{"compound": "Zr2CuIn", "space_group": "P4/mmm", "method": "r2SCAN", "Vzz(Zr) [×10²¹ V/m²]": 1.96, "quadrupole asymmetry parameter for zirconium": 0.00, "magnitude of CQ(Zr) [MHz]": 8.34, "highest zero-field quadrupole resonance frequency of the Zr nuclei [MHz]": 2.50, "Vzz(Cu) [×10²¹ V/m²]": -0.04, "Vzz(In) [×10²¹ V/m²]": -11.2}
{"compound": "TiCoCu", "space_group": "Cmcm", "method": "r2SCAN", "Vzz(Ti) [×10²¹ V/m²]": -1.70, "quadrupole asymmetry parameter for titanium": 0.96, "magnitude of CQ(Ti) [MHz]": 10.1, "highest zero-field quadrupole resonance frequency of the Ti nuclei [MHz]": 1.96, "Vzz(Co) [×10²¹ V/m²]": 3.59, "quadrupole asymmetry parameter for cobalt": 0.35}
{"compound": "Sr2Mg3AlSn4", "space_group": "P-4m2", "method": "r2SCAN", "Vzz(Sr) [×10²¹ V/m²]": 0.76, "quadrupole asymmetry parameter for strontium": 0.78, "magnitude of CQ(Sr) [MHz]": 5.62, "highest zero-field quadrupole resonance frequency of the Sr nuclei [MHz]": 0.888, "Vzz(Al) [×10²¹ V/m²]": -0.75, "quadrupole asymmetry parameter for aluminum": 0.00}
{"compound": "BaLaCu2Sb2", "space_group": "P-3m1", "method": "r²SCAN+rVV10", "Vzz(Ba) [×10²¹ V/m²]": -4.62, "quadrupole asymmetry parameter for barium": 0.00, "magnitude of CQ(Ba) [MHz]": 26.4, "highest zero-field quadrupole resonance frequency of the Ba nuclei [MHz]": 13.2, "Vzz(La) [×10²¹ V/m²]": 0.44, "quadrupole asymmetry parameter for lanthanum": 0.00}
{"compound": "Hf2ZrZn3", "space_group": "P4/mmm", "method": "r2SCAN", "Vzz(Hf) [×10²¹ V/m²]": 0.85, "quadrupole asymmetry parameter for hafnium": 0.00, "magnitude of CQ(Hf) [MHz]": 69.6, "highest zero-field quadrupole resonance frequency of the Hf nuclei [MHz]": 14.9, "Vzz(Zr) [×10²¹ V/m²]": -0.59, "quadrupole asymmetry parameter for zirconium": 0.00}
{"compound": "Sc4Rh7Sn6", "space_group": "Im-3m", "method": "r2SCAN", "Vzz(Sc) [×10²¹ V/m²]": 5.69, "quadrupole asymmetry parameter for scandium": 0.00, "magnitude of CQ(Sc) [MHz]": 30.3, "highest zero-field quadrupole resonance frequency of the Sc nuclei [MHz]": 6.49, "Vzz(Sn) [×10²¹ V/m²]": 0.48, "quadrupole asymmetry parameter for tin": 0.00}
{"compound": "Rh4Zn2SnSi", "space_group": "P4/mmm", "method": "r2SCAN", "Vzz(Rh) [×10²¹ V/m²]": 2.55, "quadrupole asymmetry parameter for rhodium": 0.37, "Vzz(Sn) [×10²¹ V/m²]": -6.57, "quadrupole asymmetry parameter for tin": 0.00, "Vzz(Si) [×10²¹ V/m²]": -0.57, "quadrupole asymmetry parameter for silicon": 0.00}
{"compound": "Mg4AlSn", "space_group": "P4/mmm", "method": "r2SCAN", "Vzz(Mg) [×10²¹ V/m²]": 0.16, "quadrupole asymmetry parameter for magnesium": 0.07, "magnitude of CQ(Mg) [MHz]": 0.757, "highest zero-field quadrupole resonance frequency of the Mg nuclei [MHz]": 0.227, "Vzz(Al) [×10²¹ V/m²]": -0.99, "quadrupole asymmetry parameter for aluminum": 0.00}
{"compound": "CsBiZn2Br8", "space_group": "R-3", "method": "r²SCAN+rVV10", "Vzz(Cs) [×10²¹ V/m²]": 3.61, "quadrupole asymmetry parameter for cesium": 0.00, "magnitude of CQ(Cs) [MHz]": 0.299, "highest zero-field quadrupole resonance frequency of the Cs nuclei [MHz]": 0.064, "Vzz(Bi) [×10²¹ V/m²]": -0.28, "quadrupole asymmetry parameter for bismuth": 0.00}
{"compound": "La3Cu2In7", "space_group": "Cmmm", "method": "r2SCAN", "Vzz(Cu) [×10²¹ V/m²]": -1.24, "quadrupole asymmetry parameter for copper": 0.50, "magnitude of CQ(Cu) [MHz]": 6.62, "highest zero-field quadrupole resonance frequency of the Cu nuclei [MHz]": 3.44}
{"compound": "Cs3YU2Se6", "space_group": "C2/m", "method": "r²SCAN+rVV10", "Vzz(Y) [×10²¹ V/m²]": 1.12, "quadrupole asymmetry parameter for yttrium": 0.09}
{"compound": "Ag3(PF6)F2", "space_group": "C222", "method": "r²SCAN+rVV10", "Vzz(P) [×10²¹ V/m²]": -1.70, "quadrupole asymmetry parameter for phosphorus": 0.11}